Calculated properties

formula & symmetry & system & functional & remark & result \\
\hline
dissociation of adsorbed SiF into adsorbed F and adsorbed Si on the Si-terminated Mo$_3$Si(110) surface & - & - & optB88-vdW//rev-vdW-DF2 & the same calculation in rev-vdW-DF2 missed its lab check & forward barrier E$_a$,fwd, referenced to the adsorbed reactant 0.52 eV \\
magnesium fluoride MgF$_2$ & P4$_2$/mnm & (100) face, rutile-type structure, 18.4 Å slab, relaxed in the 1×1 cell, cut between atomic planes 0.49 Å apart, with F outermost on both sides & r2SCAN meta-GGA & may be a surface state & energy to raise an electron from the highest filled state to the vacuum level 10 eV \\
Nb5Si3 & I4/mcm & r2SCAN structure & r2SCAN + Boltzmann transport with a constant mean free path & not checked against measurements & [ρ(B) − ρ(0)]/ρ(0) (orbital, B ⊥ J, mean of three axes, Bλ = 100 T nm) 3.6 %; [ρ(B) − ρ(0)]/ρ(0) (orbital, B ⊥ J, mean of three axes, Bλ = 1000 T nm) 69 %; orbital Δρ$_∥$/ρ$_0$ averaged over three axes at Bℓ = 100 T·nm 1.9 %; orbital Δρ$_∥$/ρ$_0$ averaged over three axes at Bℓ = 1000 T·nm 28 % \\
Pca2₁ Hf$_{0.5}$Zr$_{0.5}$O$_2$ with 6.25% La on cation sites, compensated by vacancies on 1.56% of O sites & - & clamped to the polar phase's (001) plane at -2% biaxial strain, in its own lowest orientation, one quasi-random Hf15Zr15La2O63 cell & HSE06 on r2SCAN+rVV10 geometries & not checked against measurements & energy relative to the polar o-phase (Pca2_1) film -26.9 meV per formula unit \\